Simulation summary

1. Pmn21 Cu2MgSiS4(110) on R-3m KBiS2(10-11): r²SCAN+rVV10 work of separation 0.39 J/m^2, shortest interatomic distance across the interface 2.23 Å, interfacial dipole shift 0.47 eV